Pb<sub>2</sub>Ge<sub>8</sub>Se<sub>3</sub>STe<sub>6</sub> [Cm] by hybrid DFT (HSE06) (remark: doubtful: it includes the strain energy of another functional's geometry) => enthalpy of mixing ΔH<sub>mix</sub> from the Cm end members PbGe<sub>4</sub>S<sub>2</sub>Te<sub>3</sub> and PbGe<sub>4</sub>Se<sub>2</sub>Te<sub>3</sub> 0.974 meV/atom